DFT results

dehydrated amorphous SiO2 with strained, exposed Si sites and 1.4 free OH/nm², intact adsorbed AlMe2Cl, coverage 0.69 per nm² by r2SCAN on r2SCAN+rVV10 geometries (remark: one small patch, and a learned potential made the glass; the surface is metastable, as it has a lower form; at best metastable, as a reacted form is lower) => shift of the vacuum level by the adsorbate (relative to the adsorbate-free surface) -0.32 eV